Calculated properties

BaMoWO6 in P312, no. 149 by vdW-DF-C09 (remark: doubtful: it includes the strain energy of another functional's geometry) → energy of mixing from BaW2O6 and BaMo2O6 in the P-31m structure -34.24 meV/atom